Task: estimate the r2SCAN+rVV10 result for an S atom (bonded to H and C, and to Al of the surface) of intact adsorbed EtSH on amorphous Al2O3 with 7.2 OH per nm² (coverage 0.90 per nm²) (remark: one small patch, and a learned potential made the glass; the surface is metastable, as it has a lower form).
Answer: sulfur–hydrogen bond length 1.34 Å, sulfur–carbon bond length 1.83 Å, S(adsorbate)-Al(surface) bond distance 2.56 Å and Δz above the uppermost heavy atom of the adsorbate-free surface 0.4 Å

Task: estimate the transition-state theory on rev-vdW-DF2//r2SCAN+rVV10 (no better than guessing on published processes) result for the initial uptake of bis(tert-butylimido)bis(dimethylamido)molybdenum with no inhibitor on bare TiN(100) vs. amorphous SiO₂ (4.1 OH nm⁻²) (p_precursor = 10 Pa) (remark: this method missed its lab check on sticking probabilities; first steps on ideal surfaces, not a film's selectivity; one patch of a glass that a learned potential made; the slab has a lower form; this approach missed its lab check on selectivity; uptake on SiO2 may be too high; uptake on TiN(100) may be too high).
Answer: log10 of the uptake rate ratio, TiN(100) versus SiO₂, 150 °C 0.0, log10 of the uptake rate ratio, TiN(100) versus SiO₂, 250 °C 0.0 and log10 of the uptake rate ratio, TiN(100) versus SiO₂, 350 °C 0.0

Q: What does HSE06-D3//r2SCAN+rVV10 give for BuNH2 adsorbed on α-cristobalite SiO2(101) with 2.4 OSiMe3 and 2.4 OH per nm² (coverage 0.61 per nm², intact) (remark: not checked against measurements; one of several forms of this termination)?
A: The adsorption energy (negative if bound) is -0.93 eV.

Q: What does r2SCAN+rVV10 give for Mo(110) with adsorbed HCOOH and no other surface species or termination layer (0.89 intact molecules per nm²)?
A: The q_ads (Bader, net) is -1.03 e and the work function change upon adsorption is -0.42 eV.

Q: What does r2SCAN+rVV10 give for the reaction BuSH → SBu* + H* (by S-H scission, opening one of the surface's Si-N bonds; BuSH = butanethiol) on β-Si₃N₄(0001) with mixed OH/NH termination (6.0 and 6.0 groups per nm², respectively) (A = 1.50 nm² per cell) (remark: not checked against measurements; the slab has a lower form)?
A: The ΔEr for forming the adsorbed products from the non-interacting reactants is 1.03 eV.

Task: estimate the RPBE on r2SCAN+rVV10 geometries result for a shorted capacitor of tetragonal (P42/nmc) Hf0.5Zr0.5O2 (100) between Mo(110) electrodes (8 cation planes thick, ordered alloy, clamped to the polar phase's lattice, pseudocubic indices, fourfold axis in the plane along the polar phase's long axis, bcc Mo strained to fit the film, abrupt single-domain model) (remark: not checked against measurements).
Answer: energy relative to the same capacitor with the film in the polar phase 61 meV per formula unit and part of the energy relative to the polar capacitor that comes from the two interfaces and the field -0.03 J/m²

Task: estimate the harmonic transition-state theory on rev-vdW-DF2 result for the reaction CH2C(C)CH2* + O* → CH2C(C)CH* + OH* on Ru(0001) (remark: this method missed its lab check on barriers).
Answer: log10 of the site-normalized forward rate constant in s⁻¹ at unit coverages, 200 °C -3.6, log10 of the site-normalized forward rate constant in s⁻¹ at unit coverages, 300 °C -0.6, log10 of the site-normalized forward rate constant in s⁻¹ at unit coverages, 400 °C 1.4 and lg(k_rev/s⁻¹) at 300 °C, site-normalised, unit coverages 5.8

Task: estimate the RPBE//rev-vdW-DF2 result for the reaction SiCl2I2* → SiClI2* + Cl* on Si-terminated C54-TiSi2(111) (remark: not checked against measurements).
Answer: reaction energy E_rxn, non-interacting separate adsorbates -0.66 eV

Task: estimate the transition-state theory on HSE06-D3(BJ)//r2SCAN+rVV10 result for the reaction aniline → NHPh* + H* (by N-H scission) on aminated (001) surface of monoclinic HfO₂ with bridging NH₂ and OH densities of 3.8 and 3.8 nm⁻², respectively (1.06 nm² surface unit cell, gas-phase pressure of 10 Pa) (remark: r2SCAN+rVV10 missed its lab check on sticking probabilities; the product can fall back, so it assumes a further step that takes 1 s; the slab has a lower form; with estimated vibrations).
Answer: base-10 logarithm of the per-site net rate in s⁻¹ at 150 °C, assuming no competing reactions -7.3, base-10 logarithm of the per-site net rate in s⁻¹ at 250 °C, assuming no competing reactions -8.5, base-10 logarithm of the per-site net rate in s⁻¹ at 350 °C, assuming no competing reactions -9.4 and base-10 logarithm of the per-site net rate in s⁻¹ at 450 °C, assuming no competing reactions -10.0

Q: What does r2SCAN + Boltzmann transport give for CsCl-type RhAl(110) roughened by a half-monolayer strip of its own atoms between two straight steps (about 12.6 Å between adjacent steps, 75 Å² simulation cell area) (remark: this method missed its lab check on pure metals)?
A: The surface diffuseness 1 − p (0 = fully specular) is 0.349, the resistivity increase due to surface scattering times film thickness, per surface, for thick films, averaged over the direction of current flow is 9.88 μΩ cm nm, the Δρ∥·t per surface in the large-thickness limit (current parallel to the steps, along [001]) is 11.07 μΩ cm nm and the excess resistivity–thickness product per surface in the thick-film limit, with current along [1-10] normal to the step edges is 8.71 μΩ cm nm.

Task: estimate the PBEsol on HSE06 geometries result for the model's 8 Ge atoms bonded to two Ge and two O in the Ge in a stack of GeO2 on Ge(001) (model 2) (remark: atoms' shifts narrowly missed their lab check; one small model of the interface).
Answer: mean initial-state ΔBE(Ge 2p) relative to the Ge interior average 0.14 eV, lowest initial-state Ge 2p BE shift with respect to the average line position in the Ge interior -0.11 eV and highest initial-state germanium 2p binding energy minus the corresponding mean inside the Ge 0.29 eV

Q: What does PBEsol + Landauer transport give for S substituting for Al at the Σ9 (221)[1-10] symmetric tilt grain boundary in CsCl-type RuAl (3.75 solute atoms per nm²) (remark: the same calculation in r2SCAN missed its lab check on pure metals' clean boundaries; the solute changed the boundary's structure; may not be converged)?
A: The ΔγGB (specific resistance change from the clean GB) is 0.367 fΩ m², the area-specific resistance is 1.19 fΩ m², the R̄ is 62.1 % and the G/A (Landauer) is 0.5232 ×10¹⁵ S/m².

Task: estimate the HSE06 on r2SCAN geometries result for Li interstitial in a-Si₄O₅N₂ (midgap Fermi level) (remark: not checked against measurements; a learned potential made the glass).
Answer: most stable charge state 1 e

Q: What does HSE06 give for the magnesium interstitial (Mgᵢ) in 2H-tungsten diselenide (P6₃/mmc, #194) (μi = μi(pure element) for every species) (remark: a lower state may be missing; not checked against measurements)?
A: The formation energy ΔEf with the Fermi level at the center of the bandgap is 1.06 eV, the most stable charge state with the Fermi level at midgap is 2 e, the formation energy at the VBM for charge state +2 is -0.45 eV, the formation energy at the VBM for charge state +1 is 0.62 eV and the formation energy at the VBM for charge state 0 is 1.92 eV.

Task: estimate the LC-ωPBE-D3(BJ)/SMD//B3LYP-D4 with no outer waters and a literature proton hydration energy result for the aqueous equilibrium [VOCl(OH)(H2O)3]⁺ + Cl⁻ + H⁺ ⇌ [VOCl2(H2O)3]⁺ + H2O (remark: not checked against measurements, and ωB97M-V/SMD's mean absolute error on binding constants is 8.1 log units).
Answer: log10 equilibrium constant (25 °C) -1.0

Q: What does CCSD(T)//ωB97X-D3(BJ) give for the gas-phase dissociative electron attachment e⁻ + W(NMe2) → W + NMe2⁻ (remark: not checked against measurements; includes a large, rough spin-orbit shift; a ground state's spin is unsure)?
A: The reaction threshold energy from thermochemistry at 0 K is 3.06 eV.

Task: estimate the ωB97X-D3(BJ) result for gaseous P(O)H2⁻ (singlet, anion of: dihydridooxophosphorus).
Answer: harm. freq. (mode 1/6, ascending) 898 1/cm, harm. freq. (mode 2/6, ascending) 970 1/cm, harm. freq. (mode 3/6, ascending) 1047 1/cm, harm. freq. (mode 4/6, ascending) 1120 1/cm, harm. freq. (mode 5/6, ascending) 2019 1/cm and harm. freq. (mode 6/6, ascending) 2042 1/cm

Q: What does r2SCAN+rVV10 give for the etch step (*Ge)SiI3 + I2(g) → *GeI + SiI4(g) (I2 breaking the last Si-Ge back bond) on Ge(111), with one H on each top Ge atom (1.25 nm² cell)?
A: The ΔZPE‡ (relative to the adsorbed state) is -0.02 eV, the ZPE correction to the transition-state energy relative to the separated reactants is -0.01 eV, the ZPE correction to the reactant adsorption energy is 0.01 eV and the ΔZPE of reaction (isolated reactants to isolated products) is 0.01 eV.

Task: estimate the r²SCAN result for Mg₂Ni₃P (R-3m, #166) (remark: not checked against measurements).
Answer: ħ²ω_p² (Drude, E ∥ a) 13.5 eV² and cc component of the squared intraband plasma frequency, (ħω_p,cc)² 49.5 eV²

Q: What does r²SCAN give for an O atom (bonded to 3 Ga; 3.83 Å from the defect) at an O vacancy holding two H (charge +2; as one H on metal and a hydroxyl; the missing O was bonded to 4 Ga; nearest metals Ga at 1.8 Å, Ga at 2.1 Å, Ga at 2.2 Å, Ga at 2.4 Å and Ga at 3.3 Å) in Ga₂O₃ (amorphous) (remark: not checked against measurements; a learned potential made the glass; without the cell's charged background, about 0.2 eV higher per unit of positive charge; with the core hole its sign may differ)?
A: The O 1s binding energy shift in the initial-state approximation, relative to the O mean in the pristine film is 0.24 eV and the O 1s binding energy shift without final-state effects, relative to the same atom in the absence of the defect is 0.16 eV.

Q: What does HSE06 (partly with r2SCAN force constants) + T-matrix and Boltzmann transport give for arsenic-site fluorine (F_As) in c-boron arsenide (charge state 0, optimized geometry with off-center F, 1E20 defects/cc) (remark: the same calculation in r2SCAN missed its lab check; from a small supercell, whose images affect the defect strongly)?
A: The relative decrease in lattice thermal conductivity κL at 300 K is 94 % and the additional thermal resistivity at 300 K is 9.4 m K/kW.

Q: What does RPBE give for Ir (iridium) (Fm-3m, #225) (under uniaxial tension along [221], all other stress components relaxed)?
A: The true stress σ at a tensile strain of 1% is 5.45 GPa, the true stress σ at a tensile strain of 2.5% is 12.7 GPa and the true stress σ at a tensile strain of 5% is 22.3 GPa.

Q: What does PBEsol give for Al on the Co sublattice at the Σ3 (112)[1-10] symmetric tilt GB of CaF2-type CoSi₂ (areal solute density 1/1.04 nm⁻²) (remark: not checked against measurements; the fracture surfaces are metastable)?
A: The change in ideal work of separation per segregant atom, Rice-Wang thermodynamic model, segregant remaining at its as-fractured site (negative if embrittling) is -2.05 eV.

Task: estimate the ωB97M-V/SMD//B3LYP-D4 with 12 explicit outer waters and a learned potential's vibrations result for the aqueous conversion of [In(C6H5O)(H2O)5]²⁺ (octahedral, singlet, ligand bound by 1 phenolic O) to [In(C6H5O)(H2O)6]²⁺ (pentagonal bipyramidal, singlet, ligand bound by 1 phenolic O) (balanced by liquid water; ligand, in any protonation state: phenolate) (remark: not checked against measurements; unsure by about 10 kJ/mol).
Answer: standard Gibbs energy difference (products − reactants) at 25 °C 38.0 kJ/mol

Task: estimate the r²SCAN result for tetragonal (P42/nmc) HfO2 with Gd on 3.12% of the cation sites and Ta on 3.12% of the cation sites (stress-free, one quasi-random Hf30GdTaO64 cell) (remark: the same calculation in r2SCAN+rVV10 missed its lab check; the tetragonal cell has distorted in this method).
Answer: energy relative to the polar orthorhombic Pca2_1 phase 69.9 meV per formula unit

Q: What does non-spin-polarized r2SCAN+rVV10//rev-vdW-DF2 give for the reaction SiH2F* → SiH2* + F* on tetragonal WSi2(112) (remark: the same calculation in rev-vdW-DF2 missed its lab check; these minima needn't be the lowest)?
A: The forward activation energy from the local minimum immediately preceding the transition state is 0.046 eV and the Ea,rev from the local minimum directly following the TS is 1.135 eV.

Q: What does optB88-vdW on rev-vdW-DF2 geometries give for an ordered monolayer of the alkyne C20H38 (R-C≡CH → RCC* + ½ H2, R = octadecyl) on W(110) (clean surface) (surface density 4.72 molecules per nm², 1 in each cell) (remark: not checked against measurements; noisy by about 0.05 eV)?
A: The substrate workfunction (WF) before SAM deposition is 5.07 eV.

Task: estimate the r²SCAN result for a substitutional nitrogen impurity (N_O) in amorphous In-Ga-Zn-O of composition In:Ga:Zn = 2:1:3 (O site, d(O–In) = 2.05, 2.28, 2.29 Å and d(O–Zn) = 2.16 Å in the defect-free structure) (remark: a learned potential made the glass; not checked against measurements, and a related check on crystals missed; a single hole may be bound too weakly; one site in one model).
Answer: effective correlation energy U 0.03 eV

Q: What does r²SCAN give for indium replacing silicon at the carbon-core 30° Shockley partial basal dislocation in SiC (silicon carbide) (P6₃mc, #186) (4H polytype, Burgers vector 1/3⟨1-100⟩, line along ⟨11-20⟩, glide plane (0001), core structure: glide set, with its core atoms paired along the line, one defect per 12.3 Å of line) (remark: this method missed its lab check in Si)?
A: The defect–dislocation binding energy at EF = EV + 0.44 eV, positive for attraction is 1.24 eV and the defect–dislocation binding energy at EF = EV + 1.85 eV, positive for attraction is 0.93 eV.

Task: estimate the ωB97M-V//ωB97X-D3(BJ) result for the gas-phase dissociation AlH3(NHMe2) → AlH3 + HNMe2 (remark: not checked against measurements).
Answer: bond dissociation energy at 0 K 1.34 eV

Task: estimate the LAK + Landauer transport result for the Σ43 (335)[1-10] symmetric tilt grain boundary in rock-salt TaC (remark: the same calculation in r2SCAN missed its lab check on pure metals' clean boundaries).
Answer: area-specific resistance 1.16 fΩ m², R̄ 56.6 % and G/A (Landauer) 0.4895 ×10¹⁵ S/m²

Q: What does r2SCAN+rVV10 give for the reaction Si-N + NH3 → Si-NH2 + H-N of one molecule with one Si-N bond in amorphous Si₄₆N₃₂C₂₆H₂₈ (SiCN:H, [H] = 21 at.%) (arithmetic mean across 3 typical bonds) (remark: barely checked against measurements; the glass is a bond-switching model; this glass's gap and easiest reactions may be those of defects; probably about 0.2 eV too low, to judge by coupled cluster on molecules; many such bonds gave no path; at some sites the attacked bond doesn't fully break; at some sites the search may have missed a lower form; at some sites a higher saddle may lie on the way)?
A: The energy of the activated complex relative to the free gas and the bare glass is 2.59 eV.